Computed values

MgWO₄ (magnesium tungsten oxide) [P2/c], temp. 300 K by DFT-r2SCAN → lattice contribution to the thermal conductivity parallel to a 7.6 W m-1 K-1, lattice thermal conductivity along [010] 6.1 W m-1 K-1, phonon thermal conductivity parallel to c 6.5 W m-1 K-1
Ba₂SiN₂ [Cmce], temp. 300 K by DFT-r2SCAN (remark: metallic, and in good metals electrons carry most of the heat; the lattice part leaves out scattering by electrons, so may be too high) → κL 1.8 W m-1 K-1, κL (isotopically pure) 1.8 W m-1 K-1, lattice thermal conductivity at a crystallite size of 100 nm 1.5 W m-1 K-1, phonon thermal diffusivity 1.1 mm²/s, CV per unit volume 1.62 MJ/(m³ K), anharmonic phonon linewidth as a percentage of phonon frequency (weighted by heat capacity) 3.9